DFT-PBEsol run on a single Pd adatom at a close-packed step of Pd(100) (remark: the same calculation in r2SCAN+rVV10 missed its lab check on metal adatoms) finished: E_ads at the step foot (vs. free atom, negative = bound) = -4.095 eV
harmonic transition-state theory on optB88-vdW//rev-vdW-DF2 run on the reaction C2H2* → CHC* + H* on Rh(100) (remark: the same calculation in rev-vdW-DF2 missed its lab check on barriers) finished: log10 k_fwd (s⁻¹) at 200 °C = 5.5, log10 k_fwd (s⁻¹) at 300 °C = 6.9, log10 k_fwd (s⁻¹) at 400 °C = 7.9, log₁₀(k_−1/s⁻¹), reverse step, per site with θ = 1 for each reacting adsorbate, T = 300 °C = 6.7, log₁₀ of the surface reaction probability per collision from the gas phase at 300 °C = 0.0
DD-r2SCAN + one-dimensional multiphonon theory with HSE06 coupling run on monoclinic HfO2 [P21/c], Si on Hf's site next to a vacancy of O, on the O site with 3 Hf neighbours at a mean 2.08 Å, net spin 0 μB at charge -2 and 1 μB at charge -3, in a metastable form at charge -2 (remark: it has rearranged away from the named sites; a lower electronic state was found; one charge is never the lowest (negative U); from an extrapolated curve; such values missed their lab check badly, and real capture can be far faster) finished: σn(T = 300 K) for direct multiphonon capture of an electron at a defect of charge -2 = 6.6e-19 cm²
HISS run on alpha-Al2O3 [R-3c], Te on O's site, net spin 1 μB at charge +3 and 0 μB at charge +2, in a metastable form at charge +3 (remark: one charge is never the lowest (negative U)) finished: ΔQ (+3/+2) = 2.40 amu^½ Å, maximum ionic displacement between the +3 and +2 charge states = 0.16 angstrom
ωB97M-V/C-PCM//B3LYP-D4 run on the aqueous cleavage of the Hf-O bond of Hf(OH)3-OHf(OH)3 (a cluster model of HfO2) by HF, 6 further explicit waters, etchant at 1 mol/L, a path on which the metal first binds the new group (remark: this method missed its lab check; the change with temperature is unreliable; the metal has fewer neighbors than in many solids, so may react far more easily than its film; the metal may hold too few waters; ωB97M-V's barriers on metals are below measured ones; forms with a further bridge, which can be much lower, were left out) finished: log10 of the Eyring rate constant per bond (s⁻¹) at 80 °C and 1 M etchant = 6.7
hybrid DFT (HSE06) run on GaP (gallium(III) phosphide), Heᵢ, in the lowest form on its migration path (remark: not checked against measurements) finished: relaxation volume in charge state 0 = 4.2 Å³
r2SCAN + harmonic transition-state theory run on a regular Al-O bond near the interface of Al2O3 on 4H-SiC(0001), 1.3 Å into the amorphous Al2O3 from interface 1, the Si face, (0001), of 4H-SiC against Al2O3, total charge 0, reaction: among the atoms of Al-O + HF, a step that breaks O-H and forms O-H (remark: one path at one site in one model; a more direct path may be much lower; only H's modes are counted; no tunnelling; not checked against measurements) finished: factor by which the forward reaction is faster with hydrogen than with deuterium at 125 °C = 2.3, factor by which the forward reaction is faster with hydrogen than with deuterium at 400 °C = 1.8, KIE (kH/kD) of the reverse reaction at 125 °C = 2.2, KIE (kH/kD) of the reverse reaction at 400 °C = 1.8
PBEsol ΔSCF on r2SCAN+rVV10 geometries run on adsorbate-free cubic-phase TaN(100) with structural distortion, F atom (bonded to C, and to Ta of the surface) of intact adsorbed hexafluorobutadiene, coverage 0.65 per nm² (remark: its lab check passed, but had no case like this; the thin slab distorts; the surface is metastable, as it has a lower form; the slab is probably too thin, so it may be 0.4 eV off; at best metastable, as a reacted form is lower) finished: F 1s core-level binding energy relative to EF (calibrated against one experimental peak) = 686.45 eV